First-principles data

1. the gas-phase abstraction RhH(PF3)4 + NH2 → Rh(PF3)4 + NH3: PBE0-D3(BJ)//ωB97X-D3(BJ) (remark: the same calculation in ωB97M-V missed its lab check on transition metals' reaction enthalpies) ΔH_rxn at 298 K -126.0 kJ/mol
2. charge-compensated Pr-doped HfO2, space group Pbcn (No. 60), 12.5% cation-site doping, 3.12% of O sites vacant, relaxed lattice parameters and positions (zero stress), one Hf28Pr4O62 SQS, no configurational averaging: r2SCAN (remark: not checked against measurements; 4f levels left out) theoretical bandgap energy (counting any defect levels) 4.12 eV
3. reaction Ir(Me-amd)(CO)2* → Ir(CO)2* + Me-amd* on Ir(111) precovered with 7.4 Si per nm², 1.61 nm² cell, Me-amd: N,N'-dimethylacetamidinate: harmonic transition-state theory on r2SCAN+rVV10//rev-vdW-DF2 (remark: the same calculation in rev-vdW-DF2 missed its lab check on clean surfaces' barriers; the barrier may be far too high, as the path may not begin at the reactant's lowest pose; the path may rise further; only an estimate, as no saddle converged; may be too fast, as any rise to the separated fragments isn't counted) log10 of the reaction probability per incident gas molecule at 300 °C 0.0
4. a-GaZnO (Ga:Zn = 1:2), O atom (neighbours Ga at 1.83 Å (which has 4 O), Ga at 1.99 Å (5 O), Zn at 2.05 Å (4 O), Zn at 2.43 Å (5 O)), undefected host, quenched structure no. 6, broadening width 1 eV, energies corrected to reproduce the experimental peak in ZnO: r2SCAN with half a core hole (remark: such values missed their lab check; a learned potential made the glass) X-ray absorption onset E_onset at the O K edge (0.25 Mb criterion) 532.14 eV, center of gravity of the O K-edge absorption from 528 to 548 eV 539.02 eV, O K-edge XAS peak position (1st of 2 peaks) 536.6 eV, E_peak (O K-edge XAS, 2nd of 2 peaks) 542.1 eV
5. Al3Sc (Pm-3m, cubic), L1₂ structure, superimposed hydrostatic pressure of 4 GPa, [111] tension, other stresses relaxed, stress and strain relative to the pressurized cell: PBEsol (remark: past the first instability in r2SCAN) σ_true at 32.5% tensile strain 20.6 GPa, σ_true at 35% tensile strain 20.3 GPa, σ_true at 37.5% tensile strain 20.0 GPa
6. originally bare (1-102) face of alpha-Al2O3 after uptake of 6.6 HF molecules per square nanometer, 1.22 nm^2 surface supercell: HSE06//r2SCAN+rVV10 E_vac(modified) − E_vac(unmodified), each relative to the potential deep in the slab 2.16 eV
7. α-quartz SiO2, interstitial K atom, charge 0, spin 1/2, about C1 symmetry, nucleus: O with 2 Si at 1.60 to 1.62 Å, 3.32 Å from the atom with the most spin: r2SCAN on HSE06 geometries (remark: this charge is never the stable one) oxygen-17 quadrupole coupling constant (QCC) -5.19 MHz, spin density integrated over the atom's Voronoi cell 0.013 electrons
8. F on Se's site in free-standing monolayer SnSe (puckered): r2SCAN+rVV10 (remark: a lower bound, as the guest's own compounds aren't counted; not checked against measurements) neutral defect formation energy (Sn-rich, F from F2 gas) -2.17 eV, neutral defect formation energy (Se-rich, F from F2 gas) -1.52 eV
9. C on O's site with added H near the interface of amorphous Al2O3 on amorphous InGaZn4O7, 0.3 Å into the amorphous Al2O3 from interface 1: HSE06 (remark: one site in one model; includes a wider rearrangement of the stack; its depth differs with its charge; the passivant doesn't stay bonded at the defect; a nearby site is lower; a lower state of another sort isn't counted; an unsure charge correction; not checked against measurements) binding energy of H relative to interstitial H at 6.9 Å into the amorphous InGaZn4O7, positive for bound, E_F at the a-InGaZn4O7 VBM -0.55 eV, binding energy (positive if bound) relative to interstitial H 6.9 Å into the amorphous InGaZn4O7, Fermi level at mid-gap of amorphous InGaZn4O7 -0.55 eV
10. cubic ZnS, diffusion of Zn-site Cu via Zn vacancies, path: the lowest for long-range travel, charge -2: PBEsol (remark: not checked against measurements) lowest principal value of the elastic dipole difference, saddle point minus orientation-averaged ground state (positive = expansive) -7.2 eV, intermediate principal component of the activation elastic dipole, saddle point minus orientation-averaged ground state (positive if it expands the crystal) -1.4 eV, max. principal value of the migration dipole tensor, transition state minus orientational average of the ground state (> 0 for expansion) 2.1 eV
11. cubic GaP, Ga-on-P antisite defect, charge -1, spin 1/2, about Cs symmetry, nucleus: P with 4 Ga at 2.35 to 2.37 Å, 3.97 Å from the atom with the most spin: HSE06 (remark: the isotropic part lacks core polarization) isotropic ³¹P hyperfine coupling constant 37.7 MHz, ³¹P anisotropic hyperfine coupling constant b (A∥ = a + 2b) 12.0 MHz
12. the reaction MoO2Br2* + B* → MoO2Br* + BBr* on Mo(321) precovered with 16.2 B per nm², 1.11 nm² cell: RPBE//rev-vdW-DF2 (remark: the search may have missed a lower arrangement of the layer) change in apparent activation energy relative to the clean surface, both measured from the gas phase 2.35 eV
13. a-InZnO (In:Zn = 1:1), In atom (bonded to 6 O; 3.44 Å from the defect) at an O vacancy with one H 2.3 Å away (charge -1; as H on metal; the missing O was bonded to 1 In and 3 Zn; the metals nearest to the vacant site are In at 1.5 Å, Zn at 1.7 Å, Zn at 1.9 Å, Zn at 2.4 Å and Zn at 3.4 Å): LAK on r2SCAN geometries (remark: such values missed their lab check, which had only other elements; a learned potential made the glass; it may ionize in a larger cell; metals trap two of the electrons, and in HSE06 such forms are almost never as stable as charge +1) indium-115 quadrupolar coupling C_Q 253 MHz
14. TaN(001)/a-Al2O3/TaN(001) stack, Al atom (bonded to 5 O at 1.84 to 2.15 Å and 1 N at 2.00 Å; 1.9 Å into the amorphous Al2O3 from the electrode's outer plane) in a stack: PBEsol ΔSCF on r2SCAN geometries (remark: atoms' shifts narrowly missed their lab check; one small model of the interface; the stack has a lower, rebuilt form; the oxide's binding energies are probably too high) Al 2p BE (vs. E_F, calibrated to one measured line) 75.16 eV
15. wurtzite GaN (P63mc), Cd on Ga's site next to Mg on Ga's site, net spin 2 μB at charge 0 and 1 μB at charge -1: r2SCAN (remark: this method missed its lab check) ε(1-/0) − E_v 0.20 eV, E_c − ε(1-/0) 2.17 eV
16. zinc blende ZnSe, P on the Zn site, defect charge +1, concentration 1e20 cm⁻³, carrier-phonon scattering not included: PBEsol (partly with r2SCAN force constants) + T-matrix and Boltzmann transport (remark: the same calculation in r2SCAN missed its lab check on dopants that give free carriers; from a small supercell, whose images affect the defect strongly) LTC at room temperature with the defect modelled solely by its mass difference ΔM 17.3 W/m·K
17. CH2CNH adsorbed on Al/Ru-terminated RuAl(110): rev-vdW-DF2 adsorption-induced change in zero-point energy 0.08 eV, net adsorbate charge (Bader partitioning of the electron density) -0.92 e, work function change upon adsorption at one adsorbate per 1.01 nm² -0.46 eV, highest harmonic wavenumber of the adsorbate 3352 cm-1
18. ordered Hf0.5Zr0.5O2 (Pc, monoclinic), Ta on the Hf site, total magnetic moment 0 μB for q = -3 and 1 μB for q = -4: HSE06 (remark: such energies were too low in their lab check) vertical optical transition energy for electron ionization at q = -4 1.34 eV
19. Al7BN8 (Cm, monoclinic), Pd on the Al site, ordered alloy, 4b site with 4 N nearest neighbors at an average distance of 1.90 Å, chemical potentials set to those of the pure elements: HSE06 (remark: a hybrid suits this metal reservoir poorly; not checked against measurements) formation energy (charge -2, Fermi level at VBM) 11.87 eV, formation energy (charge -3, Fermi level at VBM) 15.49 eV
20. the reaction O2* → 2 O* on Rh(111) precovered with 1.9 (MeCp) per nm², 1.57 nm² cell: rev-vdW-DF2 (remark: not checked against measurements) ΔE of reaction with adsorbates at infinite separation -2.52 eV
21. reaction Hf(NH2)Cp2* + H* → Hf(NH2)(Cp)* + CpH* on Hf/N-terminated HfN(100): rev-vdW-DF2 (remark: the saddle is only one stage's, and another may be higher; a lower path, on which other bonds change too, may exist; the barrier may be far too high, as the path may not begin at the reactant's lowest pose; DFT didn't follow the whole path) hafnium-carbon distance in the activated complex (bond being broken) 2.30 Å, d(C–H) at the transition state for the incipient bond 1.49 Å, transition-state imaginary-mode wavenumber with immobile slab atoms, sign dropped 843 cm-1, net Bader charge on the adsorbate in the activated complex -0.51 e, ZPVE correction to the forward barrier height 0.09 eV
22. a-GaZnO (Ga:Zn = 2:1), O atom (neighbours Ga at 1.86 Å (which has 4 O), Ga at 1.87 Å (4 O), Ga at 1.91 Å (4 O)), sample 7, generated by quenching, no defect introduced: r2SCAN ΔSCF (remark: not checked against measurements; a learned potential made the glass) ΔBE(O 1s) relative to the O mean in the defect-free film 0.37 eV
23. a-HfO2 with OH coverage of 6.7 nm⁻², O atom (in C7H12HfNO; bonded to H and Hf, and to Hf of the surface) of the adsorbed product of the step O-Hf(C5H5)(NMe2)2* + H2O → O-Hf(C5H5)(NMe2)(OH)* + HNMe2 (earlier: HfCp(NMe2)3 binds at O-H and loses NMe2 as HNMe2), adsorbate coverage of 0.84 per nm²: r2SCAN ΔSCF on r2SCAN+rVV10 geometries (remark: not checked against measurements; one small patch, and a learned potential made the glass; the product may have lower forms) XPS chemical shift of O 1s vs. O bonded to 2 H in H2O(g) -3.54 eV, initial-state term of ΔE_B(O 1s) relative to O attached to 2 H in H2O gas -0.33 eV, core-hole screening part of the O 1s CLS relative to O coordinated to 2 H in an isolated H2O molecule -3.21 eV
24. MoSi2 (I4/mmm, tetragonal), vacancy-mediated migration of Y, Mo-substitutional, in a pair with V_Mo, rich limits at Δμ_i = 0 or zero vacancy formation energy, whichever is reached first, without other compounds: optB86b-vdW on r2SCAN geometries (remark: the same calculation in r2SCAN missed its lab check; may not be converged with the cell's size; an upper bound; diffusion in real samples may be far faster) activation energy for diffusion including vacancy formation in the molybdenum-rich limit 8.77 eV, activation energy for diffusion including vacancy formation in the silicon-rich limit 7.39 eV
25. aqueous cleavage, by acid hydrolysis with H3O⁺, of the Hf-O bond of Hf(OH)3-OSi(OH)3 in a cluster model of hafnium silicate, 3 more waters included explicitly, 1 mol dm⁻³ etchant, proceeds by hydrolysis: ωB97M-V/SMD//B3LYP-D4 (remark: this method missed its lab check; the change with temperature is unreliable; the metal has fewer neighbors than in many solids, so may react far more easily than its film; the metal may hold too few waters; ωB97M-V's barriers on metals are below measured ones; forms with a further bridge, which can be much lower, were left out) overall free-energy barrier ΔG‡ (80 °C, largest climb from the reactants or any earlier minimum) 55.7 kJ/mol, base-10 logarithm of the per-bond Eyring rate in s⁻¹ at 80 °C and an etchant concentration of 1 mol L⁻¹ 4.6, overall free-energy barrier ΔG‡ (160 °C, largest climb from the reactants or any earlier minimum) 58.6 kJ/mol, base-10 logarithm of the per-bond Eyring rate in s⁻¹ at 160 °C and an etchant concentration of 1 mol L⁻¹ 5.9
26. (0001) face of hexagonal-phase La2O3 after hydroxylation, with OH at an areal density of 10.0 nm⁻², surface O atom (bonded to 2 La, and to Zr of the adsorbate; 0.1 Å below the adsorbate-free surface's top heavy atom; one of 2 alike) beside the adsorbed product of the step O-H* + O-Zr(NMe2)3* → (O)2Zr(NMe2)2* + HNMe2 (earlier: Zr(NMe2)4 binds at O-H and loses NMe2 as HNMe2), adsorbate coverage of 0.83 per nm²: HSE06 ΔSCF on r2SCAN+rVV10 geometries (remark: its lab check passed, but had no case like this; one of several forms of this termination; the surface is metastable, as it has a lower form; the product may have lower forms; a little less sure, as it converged slowly) O 1s binding energy (referenced to the vacuum level of the adsorbate-free surface, calibrated to one measured line) 532.40 eV
27. pristine (0001) facet of β-phase Si3N4, surface Si atom (bonded to 3 N, and to C of the adsorbate; 0.2 Å below the adsorbate-free surface's top heavy atom) beside intact adsorbed Pt(MeCp)Me3, adsorbate coverage of 0.67 per nm²: r2SCAN+rVV10 (remark: the surface is metastable, as it has a lower form; partly dissociated, with a bond stretched by over 18%; at best metastable, as a reacted form is lower) shortest Si–N bond length 1.68 Å, max. Si-N bond distance 1.81 Å, substrate–adsorbate bond distance d(Si–C) 1.89 Å
28. Ru (P63/mmc, hexagonal), decohesion at a (0001) layer of aluminum atoms substituting for ruthenium, aluminum sheet concentration 15.79/nm², equivalent to 1 in each primitive planar cell, neutral supercell, split at an interlayer distance of 2.13 Å: r2SCAN (remark: this method missed its lab check) change in relaxed ideal work of fracture per Al atom (energy at the new surface minus that in the bulk, negative if embrittling) -0.22 eV, relaxed (W_sep − W_sep,pure)/W_sep,pure -9.7 %
29. diamond cubic Si (Fd-3m), Au on Si's site next to interstitial Si, net spin 0 μB at charge +1 and 1 μB at charge 0: HISS (remark: it has rearranged away from the named sites; one charge is never the lowest (negative U); this method missed its lab check) ε(0/1+) − E_v 1.26 eV, E_c − ε(0/1+) 0.16 eV
30. Ta substituting for Hf at the 180° domain wall on (100) in ferroelectric orthorhombic (Pca2_1) HfO2, tetragonal component reversed, polar layers kept in register, charge +1, site (0, 0, 0) in fractional coordinates of the non-polar parent cell, 51 Å² of wall for each defect, switching path with O crossing the cation plane: LDA on r2SCAN+rVV10 geometries (remark: not checked against measurements) domain-wall motion barrier without the defect, for the same wall area 0.124 eV
31. a free-standing (110) film of 6 cation layers cut from rutile (P42/mnm) TiO2, 2×1 cell, bare, doped with 2 Nd for Ti and 1 O vacancy per 38 Å² cell, dopants in the outermost cation layer: r2SCAN+rVV10 (remark: not checked against measurements) average bond-vector distortion on doping, cation layer 1 counted from the dopant side 1.30 Å, average bond-vector distortion on doping, cation layer 2 counted from the dopant side 0.28 Å, average bond-vector distortion on doping, cation layer 3 counted from the dopant side 0.07 Å, average bond-vector distortion on doping, cation layer 4 counted from the dopant side 0.03 Å, average bond-vector distortion on doping, cation layer 5 counted from the dopant side 0.01 Å, average bond-vector distortion on doping, cation layer 6 counted from the dopant side 0.01 Å
32. W (Im-3m, cubic), (833) surface, vicinal to (211), no surface reconstruction: LDA on rescaled PBEsol geometries (remark: not checked against measurements) work function Φ 4.45 eV; vs measured: W (Im-3m): work function = 4.6 eV